Simulation summary

Compound & Method & Remark & Hole barrier from the lower sheet into the upper [eV] \\
\hline
SnSe2 on HfNBr & r2SCAN+rVV10 with HSE06 band edges & this method failed a lab check: barrier for holes & -0.484 \\